{"compound": "LiCaN", "space_group": "Pnma", "method": "r²SCAN", "high-frequency relative permittivity": 5.27}
{"compound": "monoclinic LiTmO2 (lithium thulium oxide)", "space_group": "P21/c, #14", "method": "r²SCAN", "remark": "4f moments left out", "total magnetic moment per atom [μB per atom]": 0.00}
{"compound": "trigonal Bi2Sb2Si2Se3", "space_group": "P-3m1, #164", "method": "r2SCAN+D4", "total magnetic moment per atom [μB per atom]": 0.00}
{"compound": "Tl4BaV2O8", "space_group": "Cmc21", "method": "r²SCAN", "volume per atom [Å3/atom]": 19.8}
{"compound": "inverse spinel magnesium gallium oxide", "space_group": "Imma, #74", "method": "r²SCAN", "formation energy [eV per atom]": -2.39}
{"compound": "cubic sodium metatantalate", "space_group": "Pm-3m, #221", "lab value": "NaTaO3 (perovskite, Pnma): band gap 4.0 eV (powder, solid-state synthesis at 850 °C)", "method": "HSE", "calculated minimum direct energy gap [eV]": 4.51}
{"compound": "rhombohedral InRhS2", "space_group": "R3m, #160", "method": "GGA-PBE", "total magnetic moment per atom [μB per atom]": 0.00}
{"compound": "monoclinic SrTeI", "space_group": "P21/c, #14", "method": "r2SCAN+rVV10", "effective mass of electrons [m₀]": 0.51}